DFT results

a 9R-BaMnO3(10-11) slab was studied in r2SCAN+U, where its E_ads (H2O, metal/metalloid ion site) equals -1.02 eV.

Within DFT (PBEsol), a Ni2B(3 3 2) slab (#140) (NM calculation) is found to have a γ_surf of 2.7 J/m2.

Within r2SCAN meta-GGA, RbNaSmNbO5 (P4/nmm) is found to have a ΔEf of -2.9 eV/atom.

a Fe3Al2Si3(0 1 0) slab (#2) was studied in r2SCAN meta-GGA, where its r²SCAN ΔE_ads(F) equals -1.196 eV.